First-principles data

Crystal & Space group & System & Theory & Calculated bandgap energy [eV] & measured \\
\hline
boron nitride & Fmm2 & ε_[100] = +2.4%, uniaxial & HSE06 & 4.68 & unstrained BN (h-BN, P63/mmc): band gap 5.9 eV (approximate) \\
GeInS$_{7}$Sb$_{3}$ & P3m1 & lattice fixed to that of GeBiSb$_{3}$S$_{7}$ & B3LYP & 1.56 & - \\
RuCo2NiSi8 & Cm & +2% uniaxial strain along [001], other dimensions held & r2SCAN & 0.00 & - \\
O$_{6}$PbSrTi$_{2}$ & P4mm & - & revPBE & 1.64 & Pb0.5Sr0.5TiO3 (alloy): optical gap 3.55 eV (film) \\
KSe$_{2}$Ti & R3m & -4.5% biaxial (0001) strain at constant perpendicular cell length & AM05 & 0.00 & - \\
cubic SrF2 & Fm-3m & at 2 GPa & GW (G₀W₀@PBE) & 10.09 & - \\
magnesium orthotitanate & P$\bar{3}$m1 & - & optB86b-vdW & 4.44 & - \\
MgZnSe2 & P63mc & +1.2% biaxial strain in the (0001) plane & PBE0@PBE & 3.41 & - \\